{"compound": "trigonal CoNi2Cu2", "space_group": "P-3m1, trigonal", "system": "Pd_Co defect, 1/7 substitution", "method": "PBEsol", "substitution energy [eV]": 0.2}
{"compound": "monoclinic ordered Ga0.5Al0.5P0.5Sb0.5", "space_group": "Pm, monoclinic", "system": "Ge_Sb defect (site 2 of 2), 1/8 substitution", "method": "MACE-MPA-0 (machine-learned potential)", "substitution energy [eV]": 0.5}
{"compound": "tetragonal TaCoAl5", "space_group": "P4/mmm, tetragonal", "system": "Ru_Co defect, 1/4 substitution", "method": "PBEsol", "substitution energy [eV]": -0.1}
{"compound": "Sc3Ni4Ge4", "space_group": "Immm", "system": "Si substituting for Ge (9-fold site), 1 in 12", "method": "OFR2", "remark": "doubtful: it includes the strain energy of another functional's geometry", "substitution energy [eV]": 0.0}
{"compound": "monoclinic ordered Sn0.1875Si0.8125", "space_group": "Cm, monoclinic", "system": "As_Si defect (site 5 of 13), 1/26 substitution", "method": "MACE-MPA-0 (machine-learned potential)", "substitution energy [eV]": 0.1}
{"compound": "tetragonal Ta2Si", "space_group": "I4/mcm, tetragonal", "system": "Nb_Si defect, 1/8 substitution", "method": "r2SCAN+SOC", "substitution energy [eV]": 4.2}
{"compound": "TiAl3-type Pd3In", "space_group": "I4/mmm, tetragonal", "system": "Ga_In defect, 1/8 substitution", "method": "PET-OMat-S (machine-learned potential)", "substitution energy [eV]": 0.0}
{"compound": "triclinic MgNb4O10", "space_group": "P1, triclinic", "system": "Ti_Nb defect (site 4 of 4), 1/8 substitution", "method": "PBEsol", "substitution energy [eV]": -1.2}
{"compound": "V3S4", "space_group": "P63/m", "system": "P substituting for S (4-fold site), 1 in 16", "method": "PET-OMat-S (machine-learned potential)", "substitution energy [eV]": 1.0}
{"compound": "Y2Pt3NiGe4", "space_group": "C222", "system": "La substituting for Y, 1 in 6", "method": "PET-OMat-S (machine-learned potential)", "substitution energy [eV]": -0.2}
{"compound": "Ag3SbSe3", "space_group": "R-3", "system": "Bi substituting for Sb, 1 in 4", "method": "LDA", "remark": "doubtful: it includes the strain energy of another functional's geometry", "substitution energy [eV]": -0.3}
{"compound": "TiHf2NbTe8", "space_group": "P1", "system": "P substituting for Te (site 8 of 8), 1 in 16", "method": "PET-OMAD-S (machine-learned potential)", "remark": "doubtful: it includes the strain energy of another functional's geometry", "substitution energy [eV]": 0.4}
{"compound": "Ca2Nb2O7", "space_group": "Fd-3m", "system": "Y substituting for Ca, 1 in 8", "method": "PBEsol", "substitution energy [eV]": -1.1}
{"compound": "hexagonal YHg3", "space_group": "P6_3/mmc, hexagonal", "system": "Au_Hg defect, 1/18 substitution", "method": "HSE06", "substitution energy [eV]": -0.3}
{"compound": "cubic In3Se4", "space_group": "P-43m, cubic", "system": "P_Se defect, 1/16 substitution", "method": "r²SCAN", "substitution energy [eV]": 0.2}
{"compound": "hexagonal SrAuAs", "space_group": "P-6m2, hexagonal", "system": "Hg_Au defect (site 2 of 2), 1/12 substitution", "method": "PBEsol", "substitution energy [eV]": 0.8}